Simulation summary

rocksalt calcium sulphide (space group No. 225); GW (G₀W₀@LDA); computed smallest direct gap 5.106 eV; vs observed: smallest direct gap 5.3 eV
rhombohedral ordered In₀.₈Al₀.₂P₀.₆As₀.₄ (space group No. 160); PBE (remark: doubtful: the gap is so narrow that the bands may be inverted); mean electron mass 0.03 m_e